DFT results

DFT (PBEsol) gives a Bi adatom on Ru(10-10) an adatom–Ru bond length (shortest) at the most stable site of 2.77 angstrom, a Δz from the clean surface's topmost atom, at the most stable binding site of 1.76 angstrom, a net atomic charge from Bader analysis at the most stable site of 0.24 e and an abs(μ_spin) on the adatom (Hirshfeld, lowest site) of 0.00 μ_B.